DFT results

r²SCAN run on Al3BP3As (space group Pmm2), +1% biaxial strain in the (001) plane finished: d_max from B to its first coordination shell = 2.166 Å, out-of-plane strain normal to (001) = -0.793 %